Simulation summary

crystal	case	theory	remark	change in carbon 1s binding energy from that of carbon bonded to oxygen and nickel in Ni(CO)4 vapor [eV]
α-cristobalite SiO2(101) surface with 4.9 single silanol groups per nm²	C atom (in C3NiO3; bonded to O and Ni; one of 3 alike) of the adsorbed product of the step Ni(CO)4 → Ni(CO)3* + CO, θ = 0.61 nm⁻²	PBEsol ΔSCF on r²SCAN+rVV10 geometries	not checked against measurements; the product may have lower forms; less sure, as electrons probably drifted into a level that the hole pulls down	-1.14